Calculated properties

SiI2CH3 adsorbate on the Si/Ti-terminated Ti5Si3(0001) facet / rev-vdW-DF2 (remark: the program warned about an electronic state) / shortest Si-Ti distance (adsorbate Si, surface Ti) 2.56 Å / shortest I-Ti distance (adsorbate I, surface Ti) 2.91 Å / longest C–H bond in the adsorbed species 1.12 Å / C-Si bond length of the adsorbed species 1.91 Å / Si-I bond length of the adsorbed species 2.61 Å
h-BN in P6_3/mmc, O–O complex (ON–ON), at the measured lattice, charge +1, spin 1/2, about Cs symmetry, nucleus: N with 3 B at 1.45 Å, 3.9 Å from the atom with the most spin, mean of 2 alike / PBEsol on HSE06 geometries / isotropic part of the nitrogen-14 hyperfine tensor 0.83 MHz / ¹⁴N anisotropic hyperfine constant b (A∥ = a + 2b) 0.16 MHz / CQ(¹⁴N) 0.22 MHz / local spin population from Voronoi analysis 0.002 electrons
ZrN in Fm-3m, Ir_i diffusion / r²SCAN / QTAIM charge of Ir in the ground-state configuration -1.52 e / Ir magnetic moment in the lowest-energy configuration 0 μ_B / defect relaxation volume in the ground state 27.3 Å3 / minimum Ir-N distance in the ground state 1.98 Å / minimum Ir-Zr distance in the ground state 2.42 Å
monoclinic ZrO2, Mg–Ge complex (MgZr–GeZr), charge -1, spin 1/2, about C1 symmetry, nucleus: O with 3 Zr at 2.12 to 2.16 Å and 1 O at 2.14 Å, 2.14 Å from the atom with the most spin / r²SCAN on HSE06 geometries (remark: this charge is never the stable one) / ¹⁷O nuclear quadrupole coupling e²Qq/h -5.39 MHz / local spin population from Voronoi analysis 0.404 electrons
monoclinic HfO2(001) on amorphous SiO2, Hf atom (bonded to 7 O at 2.00 to 2.80 Å; 4.0 Å from the defect's centre; 1.5 Å into the monoclinic HfO2 from the interface) at an O vacancy with added N (charge +3; 0.6 Å into the amorphous SiO2 from the interface) in a stack / PBEsol ΔSCF on HSE06 geometries (remark: atoms' shifts narrowly missed their lab check; one small model of the interface; includes a wider rearrangement of the stack; atoms move off their sites; the atoms were relaxed in a higher electronic state; the frozen core made Hf's shifts 21% too large in test molecules) / Hf 4f XPS peak shift on the binding-energy scale, measured from the mean position inside the defect-free monoclinic-phase HfO2 1.07 eV / Hf 4f binding energy shift due to initial-state effects, taking as reference the mean line inside the defect-free monoclinic HfO2 layer 1.04 eV / final-state contribution to the Hf 4f core-level shift relative to the average line inside defect-free monoclinic HfO2 0.03 eV
InGaZnO4 (R3m) with Ta on 11.1% of the Zn sites (1.4×10²¹ cm⁻³), crystal with Ga and Zn in separate layers, periodic array of neutral dopants, at the undoped r2SCAN lattice, site symmetry m, no spin-orbit coupling / r²SCAN (remark: the same calculation in HSE06 missed its lab check; another form is close in energy, and other methods may prefer it) / calculated electron-induced band gap change in the pristine host (jellium model, equal carrier density) 0.009 eV / upward shift of the absorption onset energy (pristine host, same electron density, uniform neutralising background) 1.902 eV / m*e,opt of the undoped host at matched carrier density with jellium compensation 0.632 mₑ / bare free-carrier plasmon energy of the impurity-free host with the same number of added electrons in jellium 2.44 eV
corundum (Al2O3), Au dopant on an Al site (AuAl), total magnetization (μB): 1 for q = +1, 2 for q = 0 / HSE06 (remark: such values missed their lab check) / emission linewidth at 0 K for electron capture by the +1 charge state 0.76 eV / spectral width of the emission at T = 0 K (h⁺ capture, initial q = 0) 0.67 eV
ordered Mg0.75Cd0.25Te in P-43m, W dopant on a Mg site (WMg), ordered alloy, chemical potentials referenced to the elemental phases / HSE06 (remark: a hybrid suits this metal reservoir poorly; not checked against measurements) / E_form (EF at midgap) 5.32 eV / most stable charge state with the Fermi level at midgap 1 e / formation energy (charge +2, Fermi level at VBM) 3.06 eV / formation energy (charge +1, Fermi level at VBM) 3.95 eV / formation energy (charge 0, Fermi level at VBM) 5.50 eV / formation energy (charge -1, Fermi level at VBM) 7.98 eV
clean Co(0001) surface, S atom (bonded to 2 C, and to Co of the surface) of intact adsorbed thiophene, adsorption density 1.19 nm⁻² / r²SCAN on r²SCAN+rVV10 geometries (remark: at best metastable, as a reacted form is lower) / S Bader charge (ground state) 0.09 e / Bader charge of S with the core hole (hole charge included) -0.10 e / core-hole-induced increase in the adsorbate's Bader electron count (overestimates CT) 0.84
reaction Ru(cyclo[CCHCHCHCH])* → Ru* + cyclo[CCHCHCHCH]* on Ru/Si-terminated CsCl-type RuSi(110) precovered with 14.4 Si per nm², slab area 0.97 × 10⁻¹⁴ cm² per cell / harmonic transition-state theory on r²SCAN+rVV10//rev-vdW-DF2 (remark: the same calculation in rev-vdW-DF2 missed its lab check on clean surfaces' barriers; the surface itself rearranges; the layer rearranges into a higher form than its reference, and a lower one may exist; only an estimate, as no saddle converged) / log10 of the backward rate constant in site⁻¹ s⁻¹ at 300 °C and unit coverages -5.5
the reaction Al(CH2CHCH2)Cl2* → AlCl2* + CH2CHCH2* on Al-terminated NiAl(100) / r²SCAN+rVV10//rev-vdW-DF2 (remark: this method puts whole depositions too far uphill) / ΔrE for separately adsorbed species -0.20 eV
amorphous Si2N2O, reaction Si-N + H2S → Si-SH + H-N of one molecule with one Si-N bond, at one 1.69 Å bond picked as typical, with the attacked Si bonded to 3 N and 1 O, and the leaving N to 3 Si at angles of 121° and 139° to the bond / r²SCAN+rVV10 (remark: barely checked against measurements; a learned potential made the glass; other bonds change too; probably about 0.2 eV too low, to judge by coupled cluster on molecules; the attacked bond doesn't fully break) / ETS (vs. free gas + empty glass) 3.39 eV / ETS − E(lowest state of the molecule beside the bond) 0.57 eV
NbB2 in P6/mmm, Cl_i diffusion, in the direction of most rapid transport, [001] / r²SCAN+rVV10 + harmonic transition-state theory on rescaled r²SCAN geometries and vibrations (remark: not checked against measurements; the real crystal is probably full of vacancies, unlike this ideal one; the small cell strains the interstitial, raising its energy; the small cell strains the saddle, raising its energy; most of the impurity would be trapped at vacancies, so a measured diffusivity would be lower) / base-10 logarithm of the diffusivity D (m²/s) at 100 °C -17.1 / base-10 logarithm of the diffusivity D (m²/s) at 400 °C -12.3 / base-10 logarithm of the diffusivity D (m²/s) at 800 °C -10.1 / diffusion Ea (local Arrhenius slope, 400 °C) 0.79 eV / log₁₀ of the diffusivity prefactor in m²/s at 400 °C -6.4
AlTa2C in P6_3/mmc, Be in an interstitial position (Be_i) / optB86b-vdW on r²SCAN geometries (remark: not checked against measurements) / Be defect formation energy (reference: elemental bulk Be) 0.83 eV
near-interfacial V_O in an amorphous Al2O3/SiO2 bilayer, both layers amorphous, at a depth of 1.2 Å in amorphous Al2O3 from interface 1 / HISS (remark: one site in one model; a metastable level in HSE06; the glass itself may hold the carrier; the defect moves or rebonds away from this site; the same calculation in HSE06 missed its lab check) / Fermi level above the amorphous Al2O3 VBM at which charge states 0 and -1 have equal formation energy 6.19 eV / Fermi level above the amorphous Al2O3 VBM at which charge states -1 and -2 have equal formation energy 5.75 eV
bare GaN(10-10), ordered monolayer of the phosphonic acid C11H23O3P (R-PO(OH)2 → RPO3H* + H*, R = undec-10-enyl, H* on a surface anion), 4.06 molecules per nm², 2 per cell / optB88-vdW on rev-vdW-DF2 geometries (remark: this kind of calculation missed its lab check; such changes were mostly too negative; protons moved, so the layer isn't quite the equation's product) / work function shift ΔΦ on coating (vacuum-level step, excluding band bending) 0.76 eV